PBEsol run on triclinic Ag2Sn3SiAs6 (space group P1, triclinic) finished: formation enthalpy = 0.0 eV/atom
optPBE-vdW run on tetragonal intermetallic Al5PtPd2 (space group I4/mmm, tetragonal), in the Al5PtNi2 lattice finished: density of electronic states g(E) within roughly 0.2 eV on either side of the Fermi level = 0.204 states/eV per atom